DFT results

[r²SCAN + transition-state theory with r²SCAN vibrations] Al₃Y in P6₃/mmc, ideal stoichiometry (remark: this method missed its lab check on diffusion in compounds; a lower path may exist): diffusion activation energy Q in the c direction at 300 °C for net transport of entire formula units (not tracer diffusion) = 5.13 eV, log10 of the mass-transport (not tracer) diffusion coefficient of whole formula units in cm²/s at 100 °C along the c axis = -66.3, log10 of the mass-transport (not tracer) diffusion coefficient of whole formula units in cm²/s at 300 °C along the c axis = -42.2, log10 of the mass-transport (not tracer) diffusion coefficient of whole formula units in cm²/s at 400 °C along the c axis = -35.5, D0 for net transport of whole formula units (not tracer), ∥ c = 800 cm²/s, activation volume of the effective mass-transport diffusion coefficient of complete formula units, non-tracer, ∥ c = 0.64 atomic volumes
[PBEsol + transition-state theory with r²SCAN vibrations] titanium disilicide (TiSi₂) in Cmcm, ideal stoichiometry (remark: the same calculation in r2SCAN missed its lab check on diffusion in compounds; leaves out a mechanism that could be faster; a lower path may exist): activation energy for net-transport (non-tracer) diffusion of whole formula units along the b axis at 300 °C = 5.27 eV, lg(D∥b/(cm²/s)) for net, non-tracer transport of complete formula units, T = 100 °C = -68.7, lg(D∥b/(cm²/s)) for net, non-tracer transport of complete formula units, T = 300 °C = -43.8, lg(D∥b/(cm²/s)) for net, non-tracer transport of complete formula units, T = 400 °C = -36.9
[RPBE + transition-state theory with r²SCAN vibrations] purple plague (AuAl₂) in Fm3̄m, ideal stoichiometry (remark: the same calculation in r2SCAN missed its lab check on diffusion in compounds; a lower path may exist): activation energy for net-transport (non-tracer) diffusion of whole formula units at 300 °C = 2.43 eV, log10 D of whole formula units (D in cm²/s, net transport, not tracer) at 100 °C = -33.7, log10 D of whole formula units (D in cm²/s, net transport, not tracer) at 300 °C = -22.3, log10 D of whole formula units (D in cm²/s, net transport, not tracer) at 400 °C = -19.1
[r²SCAN + transition-state theory with r²SCAN vibrations] lanthanum disilicide (LaSi₂) in I4₁/amd, off-stoichiometric, +0.2 at.% La (remark: this method missed its lab check on diffusion in compounds; leaves out a mechanism that could be faster; a lower path may exist): diffusion activation energy Q in the c direction at 300 °C for net transport of entire formula units (not tracer diffusion) = 4.11 eV, log10 of the mass-transport (not tracer) diffusion coefficient of whole formula units in cm²/s at 100 °C along the c axis = -53.4, log10 of the mass-transport (not tracer) diffusion coefficient of whole formula units in cm²/s at 300 °C along the c axis = -34.0, log10 of the mass-transport (not tracer) diffusion coefficient of whole formula units in cm²/s at 400 °C along the c axis = -28.7, D0 for net transport of whole formula units (not tracer), ∥ c = 100 cm²/s, activation volume of the effective mass-transport diffusion coefficient of complete formula units, non-tracer, ∥ c = 2.59 atomic volumes
[RPBE + transition-state theory with r²SCAN vibrations] titanium trialuminide (Al₃Ti) in I4/mmm, tetragonal D0_22, Al excess of 0.2 at.% (remark: the same calculation in r2SCAN missed its lab check on diffusion in compounds): Ea(Df.u., ⊥ c, 300 °C) for net transport of whole formula units, non-tracer = 2.98 eV, log10 of the mass-transport (not tracer) diffusion coefficient of whole formula units in cm²/s at 100 °C in the basal plane = -41.9, log10 of the mass-transport (not tracer) diffusion coefficient of whole formula units in cm²/s at 300 °C in the basal plane = -27.8, log10 of the mass-transport (not tracer) diffusion coefficient of whole formula units in cm²/s at 400 °C in the basal plane = -23.9
[RPBE + transition-state theory with r²SCAN vibrations] iridium monosilicide (IrSi) in Pnma, off-stoichiometric, +0.2 at.% Si (remark: the same calculation in r2SCAN missed its lab check on diffusion in compounds; the perfect crystal would probably distort at 0 K; a lower path may exist; the crystal distorts easily, so it may depend on the cell; may not be converged with the cell's size): activation energy for net-transport (non-tracer) diffusion of whole formula units along the a axis at 300 °C = 2.78 eV, base-10 logarithm of the formula-unit diffusion coefficient for net, non-tracer transport parallel to a, in cm²/s, at 100 °C = -40.8, base-10 logarithm of the formula-unit diffusion coefficient for net, non-tracer transport parallel to a, in cm²/s, at 300 °C = -27.6, base-10 logarithm of the formula-unit diffusion coefficient for net, non-tracer transport parallel to a, in cm²/s, at 400 °C = -24.0